Computed values

PbYCuS3 in Pnma; r2SCAN with spin-orbit coupling; spin splitting at the valence edge in r2SCAN 0.000 meV; linear coefficient of the valence edge's spin splitting in r2SCAN 0.00 eV Å; share of Rashba's pattern in the valence edge's spins in r2SCAN 0.00 %; spin splitting at the conduction edge in r2SCAN 0.000 meV; linear coefficient of the conduction edge's spin splitting in r2SCAN 0.00 eV Å
SnGaLiSe4 in #82; r2SCAN with spin-orbit coupling; spin splitting at the valence edge in r2SCAN 31 meV; spin splitting at the conduction edge in r2SCAN 0.000 meV; linear coefficient of the conduction edge's spin splitting in r2SCAN 0.04 eV Å; share of Rashba's pattern in the conduction edge's spins in r2SCAN 0.00 %; valley splitting of the valence edge in r2SCAN 0.000 meV
BiAg40Sb7S32 in #8; r2SCAN with spin-orbit coupling; spin splitting at the valence edge in r2SCAN 39 meV; spin splitting at the conduction edge in r2SCAN 0.000 meV; linear coefficient of the conduction edge's spin splitting in r2SCAN 0.14 eV Å; share of Rashba's pattern in the conduction edge's spins in r2SCAN 79 %; share of the conduction edge's spins on one axis in r2SCAN 89 %
Zn2MgTe3 in #9; r2SCAN with spin-orbit coupling; spin splitting at the valence edge in r2SCAN 0.000 meV; linear coefficient of the valence edge's spin splitting in r2SCAN 0.01 eV Å; share of Rashba's pattern in the valence edge's spins in r2SCAN 0.00 %; spin splitting at the conduction edge in r2SCAN 0.000 meV; linear coefficient of the conduction edge's spin splitting in r2SCAN 0.02 eV Å
In3AlN4 in Pmn21; r2SCAN with spin-orbit coupling; spin splitting at the valence edge in r2SCAN 0.000 meV; linear coefficient of the valence edge's spin splitting in r2SCAN 0.02 eV Å; share of Rashba's pattern in the valence edge's spins in r2SCAN 0.00 %; spin splitting at the conduction edge in r2SCAN 0.000 meV; linear coefficient of the conduction edge's spin splitting in r2SCAN 0.02 eV Å
GaCd2AgS4 in #31; r2SCAN with spin-orbit coupling; spin splitting at the valence edge in r2SCAN 0.000 meV; linear coefficient of the valence edge's spin splitting in r2SCAN 0.05 eV Å; share of Rashba's pattern in the valence edge's spins in r2SCAN 0.00 %; spin splitting at the conduction edge in r2SCAN 0.000 meV; linear coefficient of the conduction edge's spin splitting in r2SCAN 0.02 eV Å
NbTaLi2O6 in #146; r2SCAN with spin-orbit coupling; spin splitting at the valence edge in r2SCAN 26 meV; spin splitting at the conduction edge in r2SCAN 85 meV; linear coefficient of the conduction edge's spin splitting in r2SCAN 0.23 eV Å; share of Rashba's pattern in the conduction edge's spins in r2SCAN 0.00 %; share of the conduction edge's spins on one axis in r2SCAN 100 %
Al2BaTe4 in #125; r2SCAN with spin-orbit coupling; spin splitting at the valence edge in r2SCAN 0.000 meV; linear coefficient of the valence edge's spin splitting in r2SCAN 0.00 eV Å; share of Rashba's pattern in the valence edge's spins in r2SCAN 0.00 %; spin splitting at the conduction edge in r2SCAN 0.000 meV; linear coefficient of the conduction edge's spin splitting in r2SCAN 0.00 eV Å
Cu3In2GaSe6 in C2; r2SCAN with spin-orbit coupling; spin splitting at the valence edge in r2SCAN 0.000 meV; linear coefficient of the valence edge's spin splitting in r2SCAN 0.09 eV Å; share of Rashba's pattern in the valence edge's spins in r2SCAN 0.00 %; share of the valence edge's spins on one axis in r2SCAN 56 %; overall share of the valence edge's spins on one axis in r2SCAN 52 %
BiSbTe2S in R3m; r2SCAN with spin-orbit coupling; spin splitting at the valence edge in r2SCAN 65 meV; spin splitting at the conduction edge in r2SCAN 107 meV; valley splitting of the valence edge in r2SCAN 65 meV
LuTlTe2 in #166; r2SCAN with spin-orbit coupling; spin splitting at the valence edge in r2SCAN 0.000 meV; linear coefficient of the valence edge's spin splitting in r2SCAN 0.00 eV Å; share of Rashba's pattern in the valence edge's spins in r2SCAN 0.00 %; spin splitting at the conduction edge in r2SCAN 0.000 meV; linear coefficient of the conduction edge's spin splitting in r2SCAN 0.00 eV Å
tetragonal InAgS2; r2SCAN with spin-orbit coupling; spin splitting at the valence edge in r2SCAN 0.000 meV; linear coefficient of the valence edge's spin splitting in r2SCAN 0.08 eV Å; share of Rashba's pattern in the valence edge's spins in r2SCAN 0.00 %; share of the valence edge's spins on one axis in r2SCAN 50 %; overall share of the valence edge's spins on one axis in r2SCAN 50 %